NaBaPS4 in P2_1/m, (0 1 1) facet by r2SCAN+rVV10 => specific surface energy 0.24 J m-2
NiRh4Si2 in R-3m, (01-15) facet by DFT-r2SCAN => specific surface energy 2.05 J m-2